Calculated properties

When AcIr3B2 (Cmcm, orthorhombic) is calculated with r2SCAN meta-GGA, the E_form is -0.5 eV atom⁻¹.
When IrBe (Pm-3m, cubic) is calculated with r2SCAN meta-GGA, the E_form is -0.6 eV atom⁻¹.
When Rh2PbSb (P-6m2, hexagonal) is calculated with r2SCAN meta-GGA, the E_form is -0.3 eV atom⁻¹.
When Hf2CoCu (Fm-3m) is calculated with r2SCAN meta-GGA, the E_form is -0.2 eV atom⁻¹.
We ran r2SCAN meta-GGA on Tm5Pd2Pb (I4/mcm, tetragonal) and found that its E_form is -0.7 eV atom⁻¹.
When NaTaO2 (P63/mmc) is calculated with r2SCAN meta-GGA, the E_form is -2.4 eV atom⁻¹.
We ran r²SCAN+D4 on cubic yttrium hydride oxide (F-43m, cubic) and found that its E_form is -2.5 eV atom⁻¹.
We ran r²SCAN+rVV10 on Cs3Bi2Cl9 (R3m) and found that its E_form is -1.8 eV atom⁻¹.
We ran r²SCAN+rVV10 on Lu2PoO2 (I4/mmm, tetragonal) and found that its E_form is -3.1 eV atom⁻¹.
When Cs3ScICl5 (C2/c, monoclinic) is calculated with r²SCAN+rVV10, the E_form is -2.3 eV atom⁻¹.
When orthorhombic cesium calcium iodide is calculated with r2SCAN meta-GGA, the E_form is -1.9 eV atom⁻¹.
When Sn2Bi4TeSe (R3m) is calculated with r²SCAN+rVV10, the E_form is -0.2 eV atom⁻¹.
When CdThF6 (P-6m2, hexagonal) is calculated with r2SCAN meta-GGA, the E_form is -3.6 eV atom⁻¹.
We ran r2SCAN meta-GGA on Ca3Be2As2S2 (R-3m, rhombohedral) and found that its E_form is -1.5 eV atom⁻¹.
We ran r2SCAN meta-GGA on Ir3ZnB2 (I-4m2, tetragonal) and found that its E_form is -0.3 eV atom⁻¹.
When Li2CdCl4 (I-42m, tetragonal) (spin polarization neglected) is calculated with r2SCAN meta-GGA, the E_form is -1.7 eV atom⁻¹.